First-principles data

1. Ce3CuSiS7 (P6_3): r2SCAN electron density of states mass 5.0 m_e, effective density of conduction states at 300 K 2.8e+20 per cm³, distance to the next conduction band of its spin 0.00 eV, distance to the conduction bottom of the other spin 0.26 eV, hole density of states mass 25 m_e, effective density of valence states at 300 K 3.2e+21 per cm³